First-principles data

At the r2SCAN+U level, V₅W₃O₂₀ [P1, no. 1] shows a volume per atom of 12.7 A^3/atom. According to DFT (r2SCAN), PtSbS [P213] has a volume per atom of 20.3 A^3/atom. At the r2SCAN+rVV10 level, ScSbSe₃ [P2₁/m, no. 11] shows a volume per atom of 26.3 A^3/atom. According to r2SCAN+rVV10, a substitutionally disordered alloy of CuGaTe₁.₅Se₀.₅ [I-42d, no. 122] has a volume per atom of 25.5 A^3/atom. At the DFT (r2SCAN) level, CrGa4 [Im-3m] shows a volume per atom of 17.6 A^3/atom. According to r2SCAN+rVV10, a random alloy of Cd0.943Ge0.057Te [F-43m] has a volume per atom of 34.8 A^3/atom. At the r2SCAN+rVV10 level, a substitutionally disordered alloy of Sn₀.₂₄₂Ti₀.₇₅₈Se₂ [P-3m1, no. 164] shows a volume per atom of 23.4 A^3/atom. At the r2SCAN+U level, InV₃O₈ [P1, no. 1] shows a volume per atom of 12.4 A^3/atom.